Simulation summary

When the Bi_Sb defect (site 2 of 2) in Ga₂Al₃P₃Sb₂ (Cm) (1 out of 6) is calculated with revM06, the theoretical widest gap in the density of states around E_F is 2.432 eV and the theoretical E_gap (HOMO-LUMO) is 2.432 eV.
When kesterite-type MgCu₂SnSe₄ is calculated with CAM-B3LYP+SOC, the theoretical E_gap (HOMO-LUMO) is 3.630 eV.
We ran PBEsol on the Co_Pd defect in a sheet of palladium tetrafluoride (PdF₄) (1 out of 4) (remark: doubtful: the moment doesn't fit the electron count, so bands are partly filled on this k-mesh) and found that its cell spin magnetic moment is 2.015 Bohr magnetons and its maximum local spin moment is 1.940 Bohr magnetons.
We ran HSE06+D3(BJ) on the neutral Seᵢ defect in Hf₂S₃Se (Pm) (24-site supercell) and found that its theoretical widest gap in the density of states around E_F is 1.483 eV and its theoretical E_gap (HOMO-LUMO) is 1.483 eV.